First-principles data

short-circuited W(110)/Hf0.5Zr0.5O2(001)/W(110) capacitor with a polar Pca2_1 film, 8 cation planes thick, ordered alloy, bcc W strained to fit the film, abrupt single-domain model, polarization counted from cubic fluorite, with Zr in place of all the outermost cations at its top interface, polarized away from the top interface, planes counted from the interface that the polarization points away from | r²SCAN+rVV10 (remark: not checked against measurements) | mean Bader charge per cation in cation plane 7: 2.66 e | mean Bader charge per cation in cation plane 8: 2.29 e